Calculated properties

* rhombohedral GeLa3Si2Zn3 (space group R32): PET-OMAD-S (machine-learned potential) S-wave velocity of the polycrystalline material 2.749 km s⁻¹, θD from the mean sound velocity 324.6 K
* hexagonal MnSi2 (manganese disilicide) (space group P6222): GGA-PBEsol S-wave velocity of the polycrystalline material 4.471 km s⁻¹, θD from the mean sound velocity 657.6 K
* monoclinic AlGa2H3K3Sb3 (space group Cm): MACE-MPA-0+D3(BJ) (machine-learned potential) S-wave velocity of the polycrystalline material 2.000 km s⁻¹, θD from the mean sound velocity 227.6 K
* tetragonal Fe8Mo (space group I4/mmm): GGA-PBEsol (remark: doubtful) S-wave velocity of the polycrystalline material 3.378 km s⁻¹, θD from the mean sound velocity 499.9 K
* triclinic AgBrI5Sr (space group P1): PET-OMAD-S (machine-learned potential) S-wave velocity of the polycrystalline material 0.949 km s⁻¹, θD from the mean sound velocity 92.11 K
* triclinic Br3Cl3Li5Na (space group P1): GGA-PBEsol S-wave velocity of the polycrystalline material 1.534 km s⁻¹, θD from the mean sound velocity 179.7 K
* orthorhombic Al2GaIr3Rh3Sc3 (space group Imm2): MACE-MPA-0 (machine-learned potential) S-wave velocity of the polycrystalline material 2.787 km s⁻¹, θD from the mean sound velocity 374.9 K
* tetragonal Bi4KMg4Rb3 (space group I4mm): PBEsol0 S-wave velocity of the polycrystalline material 1.651 km s⁻¹, θD from the mean sound velocity 167.8 K
* SrPb3S4 (space group Pm-3m): PET-OMAD-S (machine-learned potential) S-wave velocity of the polycrystalline material 2.014 km s⁻¹, θD from the mean sound velocity 225.7 K
* monoclinic As4Pd3PtSr4 (space group C2): MACE-MPA-0 (machine-learned potential) S-wave velocity of the polycrystalline material 1.994 km s⁻¹, θD from the mean sound velocity 230.3 K
* monoclinic BrClH4O2V (space group Cm): SevenNet-0 (machine-learned potential) (remark: not the ground state; doubtful: it relaxed to a cell whose proportions differ from the given one's by over 8%) S-wave velocity of the polycrystalline material 1.547 km s⁻¹, θD from the mean sound velocity 212.2 K
* triclinic Ag3Au3Fr2S4 (space group P-1): GGA-PBEsol S-wave velocity of the polycrystalline material 0.985 km s⁻¹, θD from the mean sound velocity 104.8 K
* monoclinic Be2MgSSe3Zn (space group Cm): PET-OMat-S (machine-learned potential) S-wave velocity of the polycrystalline material 2.890 km s⁻¹, θD from the mean sound velocity 351.8 K
* RbCN (space group Pmmn): GGA-PBEsol S-wave velocity of the polycrystalline material 1.343 km s⁻¹, θD from the mean sound velocity 152.9 K
* triclinic Ag2CdGeS2SeTe (space group P1): PET-MAD-S 1.6 (machine-learned potential) S-wave velocity of the polycrystalline material 1.622 km s⁻¹, θD from the mean sound velocity 184.2 K
* CsInTe2 (space group C2): r²SCAN S-wave velocity of the polycrystalline material 0.931 km s⁻¹, θD from the mean sound velocity 83.02 K